1. single indium atom on the (100) face of palladium: transition-state theory on r²SCAN+rVV10 with PBEsol's prefactor (remark: this method missed its lab check on barriers; the slab's magnetism may be an artefact) rate per path of hopping in the easiest direction (25 °C) 50 s⁻¹, rate per path of hopping in the easiest direction (100 °C) 7700 s⁻¹, rate per path of hopping in the easiest direction (250 °C) 2.4e+06 s⁻¹, rate per path of hopping in the easiest direction (400 °C) 5.7e+07 s⁻¹
2. single vanadium atom on the (111) face of silver: transition-state theory on PBEsol with r²SCAN+rVV10's prefactor (remark: the same calculation in r2SCAN+rVV10 missed its lab check on barriers; only a scale, as the barrier is under 3 kT) rate per path of hopping in the easiest direction (25 °C) 4.2e+11 s⁻¹, rate per path of hopping in the easiest direction (100 °C) 5.6e+11 s⁻¹, rate per path of hopping in the easiest direction (250 °C) 7.7e+11 s⁻¹, rate per path of hopping in the easiest direction (400 °C) 9.2e+11 s⁻¹
3. single tantalum atom on the (100) face of rhodium: transition-state theory on RPBE with r²SCAN+rVV10's prefactor (remark: the same calculation in r2SCAN+rVV10 missed its lab check on barriers; the adatom is metastable, as it's lower once it enters or rearranges the surface) rate per path of hopping in the easiest direction (25 °C) 4.9e-10 s⁻¹, rate per path of hopping in the easiest direction (100 °C) 1.1e-05 s⁻¹, rate per path of hopping in the easiest direction (250 °C) 0.96 s⁻¹, rate per path of hopping in the easiest direction (400 °C) 530 s⁻¹
4. a single Co adatom on Mo(110) with Ag in a quarter of its top layer: transition-state theory on r²SCAN+rVV10 (remark: not checked against measurements; functionals disagree on its spin; the added element's arrangement is assumed) rate per path of hopping in the easiest direction (25 °C) 0.013 s⁻¹, rate per path of hopping in the easiest direction (100 °C) 11 s⁻¹, rate per path of hopping in the easiest direction (250 °C) 21000 s⁻¹, rate per path of hopping in the easiest direction (400 °C) 1.5e+06 s⁻¹
5. a single Sb adatom on Ti(0001): transition-state theory on PBEsol (remark: the same calculation in r2SCAN+rVV10 missed its lab check on barriers; the program warned about an electronic state; only a scale, as the barrier is under 3 kT) rate per path of hopping in the easiest direction (100 °C) 1.3e+11 s⁻¹, rate per path of hopping in the easiest direction (250 °C) 2.9e+11 s⁻¹, rate per path of hopping in the easiest direction (400 °C) 4.4e+11 s⁻¹
6. a single P adatom on monolayer WS2: transition-state theory on rev-vdW-DF2 (remark: the same calculation in r2SCAN+rVV10 missed its lab check on barriers; the search for paths was incomplete; a saddle lies slightly off the traced path; assumes that the spin changes freely along the path; the prefactor is assumed, and may be tenfold off) rate per path of hopping in the easiest direction (25 °C) 16000 s⁻¹, rate per path of hopping in the easiest direction (100 °C) 1.1e+06 s⁻¹, rate per path of hopping in the easiest direction (250 °C) 1.4e+08 s⁻¹, rate per path of hopping in the easiest direction (400 °C) 2.2e+09 s⁻¹
7. single germanium atom on the (110) face of copper: transition-state theory on RPBE with r²SCAN+rVV10's prefactor (remark: the same calculation in r2SCAN+rVV10 missed its lab check on barriers) rate per path of hopping in the easiest direction (25 °C) 6.6e+07 s⁻¹, rate per path of hopping in the easiest direction (100 °C) 5.5e+08 s⁻¹, rate per path of hopping in the easiest direction (250 °C) 6.1e+09 s⁻¹, rate per path of hopping in the easiest direction (400 °C) 2.3e+10 s⁻¹
8. one gold atom adsorbed on a 1T-phase SnS2 monolayer: transition-state theory on r²SCAN+rVV10 (remark: this method missed its lab check on barriers; may depend on the cell and k-mesh) rate per path of hopping in the easiest direction (25 °C) 120 s⁻¹, rate per path of hopping in the easiest direction (100 °C) 17000 s⁻¹, rate per path of hopping in the easiest direction (250 °C) 4.8e+06 s⁻¹, rate per path of hopping in the easiest direction (400 °C) 1.1e+08 s⁻¹
9. a single Au adatom on monolayer h-BN under 1.5% of biaxial tension: transition-state theory on PBEsol with r²SCAN+rVV10's prefactor (remark: the same calculation in r2SCAN+rVV10 missed its lab check on barriers; only a scale, as the barrier is under 3 kT) rate per path of hopping in the easiest direction (25 °C) 1.9e+11 s⁻¹, rate per path of hopping in the easiest direction (100 °C) 2.7e+11 s⁻¹, rate per path of hopping in the easiest direction (250 °C) 4.2e+11 s⁻¹, rate per path of hopping in the easiest direction (400 °C) 5.4e+11 s⁻¹
10. single adatom of Cu on Al(111) with one quarter of its top-layer sites taken by Ag: transition-state theory on PBEsol with r²SCAN+rVV10's prefactor (remark: not checked against measurements; the added element's arrangement is assumed) rate per path of hopping in the easiest direction (25 °C) 7.2e+08 s⁻¹, rate per path of hopping in the easiest direction (100 °C) 3.8e+09 s⁻¹, rate per path of hopping in the easiest direction (250 °C) 2.5e+10 s⁻¹, rate per path of hopping in the easiest direction (400 °C) 7.1e+10 s⁻¹
11. single cobalt atom on the (100) face of gold: transition-state theory on RPBE with r²SCAN+rVV10's prefactor (remark: the same calculation in r2SCAN+rVV10 missed its lab check on barriers) rate per path of hopping in the easiest direction (25 °C) 0.0031 s⁻¹, rate per path of hopping in the easiest direction (100 °C) 3.5 s⁻¹, rate per path of hopping in the easiest direction (250 °C) 10000 s⁻¹, rate per path of hopping in the easiest direction (400 °C) 880000 s⁻¹
12. a single Mn adatom on monolayer 1T-HfSe2: transition-state theory on r²SCAN+rVV10 (remark: this method missed its lab check on barriers; may depend on the cell and k-mesh) rate per path of hopping in the easiest direction (25 °C) 2500 s⁻¹, rate per path of hopping in the easiest direction (100 °C) 170000 s⁻¹, rate per path of hopping in the easiest direction (250 °C) 2.2e+07 s⁻¹, rate per path of hopping in the easiest direction (400 °C) 3.2e+08 s⁻¹
13. single platinum atom on the (0001) face of hafnium: transition-state theory on RPBE with PBEsol's prefactor (remark: the same calculation in r2SCAN+rVV10 missed its lab check on barriers; the slab's magnetism may be an artefact) rate per path of hopping in the easiest direction (25 °C) 990000 s⁻¹, rate per path of hopping in the easiest direction (100 °C) 1.8e+07 s⁻¹, rate per path of hopping in the easiest direction (250 °C) 5.2e+08 s⁻¹, rate per path of hopping in the easiest direction (400 °C) 3.3e+09 s⁻¹
14. single Sb atom on pristine α-Al2O3(0001): transition-state theory on rev-vdW-DF2 with r²SCAN+rVV10's prefactor (remark: the same calculation in r2SCAN+rVV10 missed its lab check on barriers) rate per path of hopping in the easiest direction (25 °C) 6700 s⁻¹, rate per path of hopping in the easiest direction (100 °C) 330000 s⁻¹, rate per path of hopping in the easiest direction (250 °C) 2.8e+07 s⁻¹, rate per path of hopping in the easiest direction (400 °C) 3.3e+08 s⁻¹
15. single iridium atom on the (100) face of platinum: transition-state theory on r²SCAN+rVV10 (remark: this method missed its lab check on barriers; functionals disagree on its spin) rate per path of hopping in the easiest direction (25 °C) 1.1e-12 s⁻¹, rate per path of hopping in the easiest direction (100 °C) 8.4e-08 s⁻¹, rate per path of hopping in the easiest direction (250 °C) 0.032 s⁻¹, rate per path of hopping in the easiest direction (400 °C) 39 s⁻¹
16. single Ti atom adsorbed on the Ru(0001) surface at a biaxial tensile strain of 3%: transition-state theory on RPBE with r²SCAN+rVV10's prefactor (remark: not checked against measurements) rate per path of hopping in the easiest direction (25 °C) 6.2e+06 s⁻¹, rate per path of hopping in the easiest direction (100 °C) 9.6e+07 s⁻¹, rate per path of hopping in the easiest direction (250 °C) 2.2e+09 s⁻¹, rate per path of hopping in the easiest direction (400 °C) 1.2e+10 s⁻¹
17. a single Ni adatom on bare WC(0001), ending in W: transition-state theory on rev-vdW-DF2 with r²SCAN+rVV10's prefactor (remark: the same calculation in r2SCAN+rVV10 missed its lab check on barriers) rate per path of hopping in the easiest direction (25 °C) 94000 s⁻¹, rate per path of hopping in the easiest direction (100 °C) 3.1e+06 s⁻¹, rate per path of hopping in the easiest direction (250 °C) 1.7e+08 s⁻¹, rate per path of hopping in the easiest direction (400 °C) 1.6e+09 s⁻¹
18. single Co adatom on 3%-biaxially-tensile-strained monolayer WSe2: transition-state theory on r²SCAN+rVV10 (remark: this method missed its lab check on barriers; the adatom is metastable, as it's lower once it enters or rearranges the surface; assumes that the spin changes freely along the path) rate per path of hopping in the easiest direction (25 °C) 11 s⁻¹, rate per path of hopping in the easiest direction (100 °C) 3200 s⁻¹, rate per path of hopping in the easiest direction (250 °C) 2e+06 s⁻¹, rate per path of hopping in the easiest direction (400 °C) 7.2e+07 s⁻¹
19. a single Y adatom on Ta(110): transition-state theory on r²SCAN+rVV10 (remark: this method missed its lab check on barriers; only a scale, as the barrier is under 3 kT) rate per path of hopping in the easiest direction (100 °C) 9.9e+10 s⁻¹, rate per path of hopping in the easiest direction (250 °C) 2.1e+11 s⁻¹, rate per path of hopping in the easiest direction (400 °C) 3.3e+11 s⁻¹
20. Ta single adatom on graphene, 3% biaxial stretch: transition-state theory on rev-vdW-DF2 with r²SCAN+rVV10's prefactor (remark: the same calculation in r2SCAN+rVV10 missed its lab check on barriers; a closer site of lower spin may have been missed) rate per path of hopping in the easiest direction (25 °C) 1.3 s⁻¹, rate per path of hopping in the easiest direction (100 °C) 410 s⁻¹, rate per path of hopping in the easiest direction (250 °C) 290000 s⁻¹, rate per path of hopping in the easiest direction (400 °C) 1.1e+07 s⁻¹
21. Ni/wurtzite ZnO(10-10) (single adatom, bare surface): transition-state theory on PBEsol with r²SCAN+rVV10's prefactor (remark: the same calculation in r2SCAN+rVV10 missed its lab check on barriers; the adatom is metastable, as it's lower once it enters or rearranges the surface; assumes that the spin changes freely along the path) rate per path of hopping in the easiest direction (25 °C) 4900 s⁻¹, rate per path of hopping in the easiest direction (100 °C) 300000 s⁻¹, rate per path of hopping in the easiest direction (250 °C) 3.4e+07 s⁻¹, rate per path of hopping in the easiest direction (400 °C) 4.6e+08 s⁻¹
22. single Pd adatom on clean RuAl(110): transition-state theory on RPBE with rev-vdW-DF2's prefactor (remark: the same calculation in r2SCAN+rVV10 missed its lab check on barriers) rate per path of hopping in the easiest direction (25 °C) 170000 s⁻¹, rate per path of hopping in the easiest direction (100 °C) 4.5e+06 s⁻¹, rate per path of hopping in the easiest direction (250 °C) 1.9e+08 s⁻¹, rate per path of hopping in the easiest direction (400 °C) 1.6e+09 s⁻¹
23. one Ag adatom on Si(111):F (one F on each surface Si): transition-state theory on HSE06//r²SCAN+rVV10 with r²SCAN+rVV10's prefactor (remark: the same calculation in r2SCAN+rVV10 missed its lab check on barriers; an idealized termination) rate per path of hopping in the easiest direction (25 °C) 2.3e+10 s⁻¹, rate per path of hopping in the easiest direction (100 °C) 5.3e+10 s⁻¹
24. single sodium atom on the (100) face of iron: transition-state theory on RPBE (remark: the same calculation in r2SCAN+rVV10 missed its lab check on barriers; only a scale, as the barrier is under 3 kT) rate per path of hopping in the easiest direction (25 °C) 1.1e+11 s⁻¹, rate per path of hopping in the easiest direction (100 °C) 1.9e+11 s⁻¹, rate per path of hopping in the easiest direction (250 °C) 3.5e+11 s⁻¹, rate per path of hopping in the easiest direction (400 °C) 4.9e+11 s⁻¹
25. isolated Pd adatom on single-layer MoTe2: transition-state theory on rev-vdW-DF2 with r²SCAN+rVV10's prefactor (remark: the same calculation in r2SCAN+rVV10 missed its lab check on barriers) rate per path of hopping in the easiest direction (25 °C) 360000 s⁻¹, rate per path of hopping in the easiest direction (100 °C) 9.7e+06 s⁻¹, rate per path of hopping in the easiest direction (250 °C) 4.2e+08 s⁻¹, rate per path of hopping in the easiest direction (400 °C) 3.4e+09 s⁻¹
26. single indium atom on the (110) face of niobium: transition-state theory on r²SCAN+rVV10 (remark: this method missed its lab check on barriers; only a scale, as the barrier is under 3 kT) rate per path of hopping in the easiest direction (250 °C) 6.9e+10 s⁻¹, rate per path of hopping in the easiest direction (400 °C) 1.3e+11 s⁻¹
27. single fluorine atom on the (0001) face of osmium: transition-state theory on RPBE with r²SCAN+rVV10's prefactor (remark: the same calculation in r2SCAN+rVV10 missed its lab check on barriers) rate per path of hopping in the easiest direction (25 °C) 1.5e+08 s⁻¹, rate per path of hopping in the easiest direction (100 °C) 1.2e+09 s⁻¹, rate per path of hopping in the easiest direction (250 °C) 1.3e+10 s⁻¹, rate per path of hopping in the easiest direction (400 °C) 4.9e+10 s⁻¹
28. a single Cu adatom on bare anatase TiO2(101): transition-state theory on PBEsol with r²SCAN+rVV10's prefactor (remark: the same calculation in r2SCAN+rVV10 missed its lab check on barriers) rate per path of hopping in the easiest direction (25 °C) 3e-07 s⁻¹, rate per path of hopping in the easiest direction (100 °C) 0.0018 s⁻¹, rate per path of hopping in the easiest direction (250 °C) 39 s⁻¹, rate per path of hopping in the easiest direction (400 °C) 9700 s⁻¹
29. a single Sb adatom on Mg(0001): transition-state theory on RPBE with r²SCAN+rVV10's prefactor (remark: the same calculation in r2SCAN+rVV10 missed its lab check on barriers; only a scale, as the barrier is under 3 kT) rate per path of hopping in the easiest direction (250 °C) 2.2e+11 s⁻¹, rate per path of hopping in the easiest direction (400 °C) 3.6e+11 s⁻¹
30. a single Ag adatom on bare MgO(100): transition-state theory on r²SCAN+rVV10 (remark: this method missed its lab check on barriers) rate per path of hopping in the easiest direction (25 °C) 1.4e+09 s⁻¹, rate per path of hopping in the easiest direction (100 °C) 4.7e+09 s⁻¹, rate per path of hopping in the easiest direction (250 °C) 1.9e+10 s⁻¹
31. a single Al adatom on bare InAs(110): transition-state theory on r²SCAN+rVV10 (remark: this method missed its lab check on barriers; a lower site may have been missed; the adatom is metastable, as it's lower once it enters or rearranges the surface) rate per path of hopping in the easiest direction (25 °C) 5.6e+06 s⁻¹, rate per path of hopping in the easiest direction (100 °C) 8.8e+07 s⁻¹, rate per path of hopping in the easiest direction (250 °C) 2.1e+09 s⁻¹, rate per path of hopping in the easiest direction (400 °C) 1.2e+10 s⁻¹
32. single Ag adatom on 3%-biaxially-tensile-strained monolayer MoS2: transition-state theory on rev-vdW-DF2 with r²SCAN+rVV10's prefactor (remark: the same calculation in r2SCAN+rVV10 missed its lab check on barriers; only a scale, as the barrier is under 3 kT) rate per path of hopping in the easiest direction (25 °C) 1.3e+11 s⁻¹, rate per path of hopping in the easiest direction (100 °C) 2.1e+11 s⁻¹, rate per path of hopping in the easiest direction (250 °C) 3.6e+11 s⁻¹, rate per path of hopping in the easiest direction (400 °C) 4.9e+11 s⁻¹